Computed values

Compound, Symmetry, System, Theory, Theoretical band gap [eV]
Mg2V2O7, C2/m, on the lattice of Cd2V2O7, M08-SO, 7.58